When brittle cleavage parallel to the (100) crystallographic plane of Mo (Im-3m, cubic) (cut across the 1.58 Å interlayer gap) is calculated with r²SCAN (remark: r2SCAN probably overstates the clean faces' magnetism), the traction at a rigid opening displacement of 1.05 Å is 37.1 GPa, the traction at a rigid opening displacement of 1.4 Å is 28.9 GPa, the traction at a rigid opening displacement of 1.9 Å is 18.0 GPa, the traction at a rigid opening displacement of 2.6 Å is 8.15 GPa and the traction at a rigid opening displacement of 3.6 Å is 2.96 GPa.
We ran r²SCAN on cleavage through a sheet of W on Al sites in the (111) plane of Al (Fm-3m) (3.63 W per nm² or 1 per 4 primitive cells of the plane, neutral cell, cut between atomic planes 2.30 Å apart) and found that its traction at a rigid opening displacement of 0.25 Å is 13.4 GPa, its traction at a rigid opening displacement of 0.45 Å is 16.8 GPa, its traction at a rigid opening displacement of 0.51 Å is 16.9 GPa, its traction at a rigid opening displacement of 0.65 Å is 16.2 GPa, its traction at a rigid opening displacement of 0.9 Å is 13.2 GPa and its traction at a rigid opening displacement of 1.4 Å is 7.59 GPa.
When brittle cleavage parallel to the (110) crystallographic plane of Cu (Fm-3m, cubic) (cut across the 1.26 Å interlayer gap) is calculated with r²SCAN, the traction at a rigid opening displacement of 1.05 Å is 18.7 GPa, the traction at a rigid opening displacement of 1.4 Å is 14.0 GPa, the traction at a rigid opening displacement of 1.9 Å is 8.53 GPa, the traction at a rigid opening displacement of 2.6 Å is 3.86 GPa and the traction at a rigid opening displacement of 3.6 Å is 0.97 GPa.
When brittle cleavage parallel to the (101) crystallographic plane of NiSi (Pnma, orthorhombic) (MnP prototype, lattice parameters b < a < c, cut across a 0.71 Å interplanar gap, each side ending in Si) is calculated with r²SCAN, the traction at a rigid opening displacement of 0.15 Å is 17.0 GPa, the traction at a rigid opening displacement of 0.3 Å is 26.3 GPa, the traction at a rigid opening displacement of 0.45 Å is 31.1 GPa, the traction at a rigid opening displacement of 0.6 Å is 32.1 GPa, the traction at a rigid opening displacement of 0.8 Å is 30.1 GPa and the traction at a rigid opening displacement of 1.05 Å is 24.6 GPa.
When brittle cleavage parallel to the (100) crystallographic plane of AlFe (Pm-3m, cubic) (interlayer spacing 1.42 Å at the cut, Fe termination on one face and Al on the other) is calculated with r²SCAN (remark: a lower, probably false magnetic state was set aside), the traction at a rigid opening displacement of 1.05 Å is 32.5 GPa, the traction at a rigid opening displacement of 1.4 Å is 23.7 GPa, the traction at a rigid opening displacement of 1.9 Å is 14.3 GPa, the traction at a rigid opening displacement of 2.6 Å is 6.40 GPa and the traction at a rigid opening displacement of 3.6 Å is 1.71 GPa.
When (110) cleavage with H occupying interstitial sites on the fracture plane in InP (F-43m, cubic) (4.05 H nm⁻² = 1 H per 2D primitive cell, cell charge q = 0, layer spacing d = 2.09 Å at the cut, both sides (In + P)-terminated) is calculated with r²SCAN, the traction at a rigid opening displacement of 2.2 Å is 1.70 GPa.
When brittle cleavage parallel to the (10-11) crystallographic plane of Si3N4 (P63/m, hexagonal) (β-Si3N4-type structure, cut between atomic planes 0.26 Å apart, with N outermost on both sides) is calculated with r²SCAN, the traction at a rigid opening displacement of 1.4 Å is 27.5 GPa, the traction at a rigid opening displacement of 1.9 Å is 7.00 GPa, the traction at a rigid opening displacement of 2.6 Å is 2.15 GPa and the traction at a rigid opening displacement of 3.6 Å is 0.53 GPa.
We ran GGA-PBEsol on brittle cleavage along a (0001) sheet of Ru solutes occupying Co lattice sites in Co (P63/mmc, hexagonal) (ruthenium sheet concentration 4.78/nm², equivalent to 1 in every 4 primitive planar cells, neutral supercell, split at an interlayer distance of 1.98 Å) and found that its traction at a rigid opening displacement of 0.25 Å is 28.1 GPa, its traction at a rigid opening displacement of 0.45 Å is 35.5 GPa, its traction at a rigid opening displacement of 0.54 Å is 36.0 GPa, its traction at a rigid opening displacement of 0.65 Å is 35.4 GPa, its traction at a rigid opening displacement of 0.9 Å is 30.6 GPa and its traction at a rigid opening displacement of 1.4 Å is 18.1 GPa.
When brittle cleavage parallel to the (111) crystallographic plane of ZnS (F-43m, cubic) (interlayer spacing 2.34 Å at the cut, Zn termination on one face and S on the other) is calculated with r²SCAN, the traction at a rigid opening displacement of 0.15 Å is 9.42 GPa, the traction at a rigid opening displacement of 0.3 Å is 14.2 GPa, the traction at a rigid opening displacement of 0.45 Å is 16.4 GPa, the traction at a rigid opening displacement of 0.6 Å is 17.1 GPa, the traction at a rigid opening displacement of 0.8 Å is 16.6 GPa and the traction at a rigid opening displacement of 1.05 Å is 14.9 GPa.
When brittle cleavage parallel to the (311) crystallographic plane of CoSi2 (Fm-3m, cubic) (fluorite structure, cleaved between atomic planes 0.40 Å apart, one face Co-terminated and the other Si-terminated) is calculated with r²SCAN (remark: may be of another magnetic state; r2SCAN probably overstates the clean faces' magnetism), the traction at a rigid opening displacement of 0.15 Å is 18.1 GPa, the traction at a rigid opening displacement of 0.3 Å is 27.5 GPa, the traction at a rigid opening displacement of 0.45 Å is 31.1 GPa, the traction at a rigid opening displacement of 0.51 Å is 31.4 GPa, the traction at a rigid opening displacement of 0.6 Å is 31.1 GPa and the traction at a rigid opening displacement of 0.8 Å is 28.5 GPa.
We ran r²SCAN on brittle cleavage parallel to the (111) crystallographic plane of AlNi (Pm-3m, cubic) (interlayer spacing 0.83 Å at the cut, Ni termination on one face and Al on the other) and found that its traction at a rigid opening displacement of 0.15 Å is 15.5 GPa, its traction at a rigid opening displacement of 0.3 Å is 24.2 GPa, its traction at a rigid opening displacement of 0.45 Å is 28.1 GPa, its traction at a rigid opening displacement of 0.6 Å is 29.6 GPa, its traction at a rigid opening displacement of 0.8 Å is 28.2 GPa and its traction at a rigid opening displacement of 1.05 Å is 24.6 GPa.
When brittle cleavage parallel to the (100) crystallographic plane of AlRh (Pm-3m, cubic) (interlayer spacing 1.49 Å at the cut, Al termination on one face and Rh on the other) is calculated with r²SCAN (remark: r2SCAN probably overstates the clean faces' magnetism), the traction at a rigid opening displacement of 0.15 Å is 19.5 GPa, the traction at a rigid opening displacement of 0.3 Å is 28.8 GPa, the traction at a rigid opening displacement of 0.45 Å is 32.7 GPa, the traction at a rigid opening displacement of 0.6 Å is 34.2 GPa, the traction at a rigid opening displacement of 0.66 Å is 34.3 GPa and the traction at a rigid opening displacement of 0.8 Å is 33.7 GPa.